First-principles data

According to rev-vdW-DF2, RuCp2 adsorbed on Ru(10-15) precovered with 8.9 NH per nm² (lateral cell area: 1.69 nm²) has a largest Ru-C bond length inside the adsorbate of 2.19 angstrom and a d_max(C-C) within the adsorbate of 1.44 angstrom.